First-principles data

compound	system	theory	remark	Mo Bader charge (ground state) [e]	Q_Bader of Mo (final state, incl. core-hole charge) [e]	Bader electrons gained by the adsorbate upon core-hole creation (overestimates the charge transfer)
bare Mo(110) surface	Mo atom (in ClMo; bonded to Cl, and to 4 Mo of the surface) of reacted MoCl5 (split into ClMo (on Mo) and 4 × Cl (on Mo)), coverage 0.89 per nm²	r2SCAN on r2SCAN+rVV10 geometries	other products may be lower	0.49	0.08	1.35